With DFT (PBEsol), we obtain for Al2Ga2CO4 in Cc a conduction-band effective mass of 0.34 m0. Calculations on Rh₄ZnMgO₈ in F4̄3m with PBE+U yield a conduction-band effective mass of 0.57 m0.